| Compound | Symmetry | System | Functional | Remark | CBM effective mass [m_e] |
|---|---|---|---|---|---|
| tetragonal Ruddlesden-Popper Sr3Hf2O7 | I4/mmm | -1.6% biaxial strain in the (001) plane | r2SCAN meta-GGA | - | 0.50 |
| monoclinic ZrO2 | - | -1.5% biaxial strain parallel to (001) | DFT (PBEsol) | - | 1.41 |
| YScInN3 | P3m1 | - | DFT (PBEsol) | - | 0.46 |
| ZrSiC2 | No. 156 | - | r2SCAN meta-GGA | doubtful | 0.26 |